At the r2SCAN level, ZrAgZn₁₇ intermetallic in R3m shows a zirconium electric field gradient (Vzz) of 2.54 ×10²¹ V/m², an asymmetry parameter of the electric field gradient at Zr of 0.00, an absolute value of eQV_zz/h at the zirconium nucleus of 10.8 MHz, a max. NQR freq. (Zr) of 3.24 MHz, a silver electric field gradient (Vzz) of 4.13 ×10²¹ V/m² and an asymmetry parameter of the electric field gradient at Ag of 0.00.
At the r2SCAN level, radium lanthanum palladium oxide (RaLa₂PdO₅) in P4/mbm shows an energy above the convex hull of 0.0 meV/atom, a crystal binding energy relative to isolated atoms of 5.94 eV/atom, a density of 7.99 g/cm^3 and an E_form (SOC) of -2.867 eV/atom.
According to r2SCAN, HfAu₆Zn₆ intermetallic in P6/mmm has a real part of the dielectric function at 633 nm of -4.2 and an imaginary permittivity ε″ at 633 nm of 25.
According to r²SCAN+rVV10, Ga4SbAs3 in P-43m has an average Bader volume of Ga of 17.5 Å^3, an average Bader volume of Sb of 33.9 Å^3 and an average Bader volume of As of 29.2 Å^3.
According to r2SCAN, tetragonal NbO₅P has a Nb 4d orbital occupancy per atom of 2.6, a Nb 4d-band center vs. VBM (occupied states) of -3.70 eV, a P 3p orbital occupancy per atom of 1.0, a P 3p-band center vs. VBM (occupied states) of -5.39 eV, an O 2p orbital occupancy per atom of 4.9 and an O 2p-band center vs. VBM (occupied states) of -2.74 eV.
At the r²SCAN+U shifted to the HSE06 gap level, iron titanium fluoride (FeTiF₆) in C2 shows a refractive index at 589 nm in a direction 12° from the a axis of 1.80, a n(589 nm, E nearly ⊥ ac) of 1.82 and a refractive index at 589 nm at 12° to the c axis of 1.89.
According to r2SCAN, SrPd4Si in Pmma has a mean imaginary dielectric constant ε₂ due to interband transitions at wavelengths of 800 to 2500 nm of 35.
At the r²SCAN+rVV10 level, ZnInAlTe4 in I-4 shows an elastic modulus c16 of 0.4 GPa.
At the r2SCAN level, Nb2Ru5ZnB2 in P4/mbm shows an average Bader charge of Nb of 1.39 e, an average Bader charge of Ru of -0.49 e, an average Bader charge of Zn of 0.20 e and an average Bader charge of B of -0.26 e.
According to r2SCAN, Ca₂Pt₂In₃ intermetallic in C2/m has a ΔHf of -0.82 eV/atom.
At the r2SCAN level, Co₇Ni₉ intermetallic in Pm3̄m shows a net spin moment of 1.28 μ_B/atom.
According to r2SCAN, AgAu₅In intermetallic in C2/c has an Ag 4d orbital occupancy per atom of 9.9, a barycentre of the filled part of the Ag 4d band referenced to the Fermi energy of -4.45 eV, an Au 5d orbital occupancy per atom of 9.7, a barycentre of the filled part of the Au 5d band referenced to the Fermi energy of -4.46 eV, an In 5s orbital occupancy per atom of 1.4 and a barycentre of the filled part of the In 5s band referenced to the Fermi energy of -5.82 eV.
At the r2SCAN level, CaAu6In5 in C2/m shows a density of states at the Fermi level of 0.38 per eV per atom.
According to r2SCAN, Rh₂HfAl intermetallic in P4/mmm has a Rh 4d orbital occupancy per atom of 8.4, a barycentre of the filled part of the Rh 4d band referenced to the Fermi energy of -3.49 eV, a Hf 5d orbital occupancy per atom of 2.8, a barycentre of the filled part of the Hf 5d band referenced to the Fermi energy of -3.75 eV, an Al 3p orbital occupancy per atom of 2.2 and a barycentre of the filled part of the Al 3p band referenced to the Fermi energy of -4.24 eV.
At the r2SCAN level, strontium silicide (Sr₃Si₅) in P6̄2m shows an average Bader volume of Sr of 20.2 Å^3 and an average Bader volume of Si of 28.6 Å^3.
According to r²SCAN+U, CuNi2TeO6 in P1 has an average Bader volume of Cu of 9.2 Å^3, an average Bader volume of Ni of 8.9 Å^3, an average Bader volume of Te of 8.7 Å^3 and an average Bader volume of O of 11.6 Å^3.
At the r2SCAN level, Sc₂Mg₂AuCd₃ intermetallic in P4̄m2 shows a computed band-gap energy of 0.00 eV.
At the r2SCAN level, titanium gallium oxide (Ti₅Ga₃O) in P6₃/mcm shows a Ti 3d orbital occupancy per atom of 2.8, a barycentre of the filled part of the Ti 3d band referenced to the Fermi energy of -1.62 eV, a Ga 4s orbital occupancy per atom of 1.2, a barycentre of the filled part of the Ga 4s band referenced to the Fermi energy of -6.71 eV, a Ga 4p orbital occupancy per atom of 2.6 and a barycentre of the filled part of the Ga 4p band referenced to the Fermi energy of -2.34 eV.
At the r2SCAN level, Ca2Au3Al4Ge in P-4m2 shows a calcium electric field gradient (Vzz) of 1.37 ×10²¹ V/m², an asymmetry parameter of the electric field gradient at Ca of 0.55, an absolute value of eQV_zz/h at the calcium nucleus of 1.36 MHz, a max. NQR freq. (Ca) of 0.281 MHz, a germanium electric field gradient (Vzz) of -11.4 ×10²¹ V/m² and an asymmetry parameter of the electric field gradient at Ge of 0.00.
According to r2SCAN, hafnium titanium copper silicide (Hf₂TiCu₄Si₄) in Immm has a real part of the dielectric function at 633 nm of 11 and an imaginary permittivity ε″ at 633 nm of 22.
At the r²SCAN+rVV10 level, francium rubidium plutonium chloride (Fr₂RbPuCl₆) in Fm3̄m shows a nearest-neighbour Pu–Cl distance of 2.69 Å, a nearest-neighbour Rb–Cl distance of 3.05 Å and a nearest-neighbour Fr–Cl distance of 4.07 Å.
At the r2SCAN level, TiIr₄Al₃ intermetallic in I4/mmm (remark: metallic, and in good metals electrons carry most of the heat) shows a K/G of 2.06, a longitudinal sound velocity vL of 5.52 km s⁻¹, a transverse wave speed cT of 3.00 km s⁻¹, an average sound velocity of 3.34 km s⁻¹, a Debye temperature θD of 414 K and a glass limit of κ_lat of 1.1 W/m-K.
According to r²SCAN+U, barium neptunium niobium oxide (Ba₂NpNbO₆) in C2/m has an average Bader charge of Ba of 1.57 e, an average Bader charge of Np of 2.15 e, an average Bader charge of Nb of 2.81 e and an average Bader charge of O of -1.35 e.
According to r²SCAN+U, C₁₆H₁₂K₂N₄O₂₂U in P1̄ has an elastic modulus c44 of 14.5 GPa, an elastic modulus c55 of 10.0 GPa, an elastic modulus c66 of 8.7 GPa, an elastic modulus c14 of 1.5 GPa, an elastic modulus c15 of 0.7 GPa and an elastic modulus c16 of -0.7 GPa.